First-principles data

Crystal  Symmetry  System  Method  Formation enthalpy [eV per atom]  experiment
Nd₂Ta₂O₇Cl₂  C2/m, No. 12  -  r²SCAN  -3.28  -
Mg₇HgZn₁₆S₂₄  Pm, No. 6  -  r²SCANh  -1.18  -
Sc₃AlN₂  P6₃/mmc, No. 194  -  r²SCAN+rVV10  -1.62  -
Pt₄B₃  C2/c, No. 15  -  r²SCAN  -0.18  -
Sr₃AsN  Pm3̄m, No. 221  -  r²SCAN  -1.07  -
CeTeO₅  C2/c, No. 15  -  r²SCAN  -2.15  -
Rh₂Sn  Pnma, No. 62  -  r²SCAN  -0.37  -
Ag₂SnSeS₂  Cmc2₁, No. 36  -  r²SCAN  -0.31  -
Ag₄CdGe₂S₇  Cc, No. 9  -  r²SCAN+rVV10  -0.37  -
Pd₆Cu₇  P6₃/mmc, No. 194  -  r²SCAN  -0.09  -
Th₆MnHg₂  P6̄2m, No. 189  -  r²SCAN  -0.10  -
C40 NbGe₂  -  -  r²SCAN  -0.33  formation enthalpy = -20.8 kcal/mol, or -0.301 eV/atom (298 K)
KAlO₂  I4̄2d, No. 122  -  r²SCAN+rVV10  -2.85  KAlO2 (Pbca): formation enthalpy = -1141 kJ/mol, or -2.956 eV/atom (298 K)
jagüéite (Cu₂Pd₃Se₄)  -  -  r²SCAN+rVV10  -0.29  -
Mn8Ge  Fmmm  -  r²SCAN  -0.04  -
ThRhSn  P6̄2m, No. 189  -  r²SCAN  -0.98  -
BiTaO₄  P1̄, No. 2  -  r²SCAN  -2.42  -
HfVSi  P4/nmm, No. 129  -  r²SCAN  -0.78  -
Ti₆Ni₇Ga₁₆  Fm3̄m, No. 225  -  BEEF-vdW  -0.38  -
CaMnSe₂  R3̄m, No. 166  -  r²SCAN+rVV10  -1.58  -
SmCu4Ag  F-43m  -  r²SCAN  -0.21  -
NaBa7(O2)8  I4mm  -  PBEsol  -1.82  -
B1 LaBi  -  -  PBEsol  -1.06  formation enthalpy = -53 kcal/mol (NaCl type)
Sn₄TeSe₃  Pm, No. 6  -  optB86b-vdW  -0.41  -
Ga8O5(BO4)(BO3)3  Cm  -  r²SCAN  -2.23  -
Co2PtTe6  P-31m  -  PBEsol  -0.30  -
SrZrO₃  Pnma, No. 62  -  r²SCAN  -3.59  formation enthalpy = -1767.3 kJ/mol, or -3.6634 eV/atom (298 K)
Fe₂Co₅Sn  Pbam, No. 55  -  r²SCAN  0.06  -
Pd₂Te  Pnma, No. 62  -  r²SCAN  -0.31  -
NaInTe₂  I4/mcm, No. 140  -  HSE06+D3  -0.71  -
Li₂Sc₂B₂TeO₁₀  P2₁/c, No. 14  -  r²SCAN  -2.60  -
Zr8F  P-3m1  no spin  r²SCAN  -0.48  -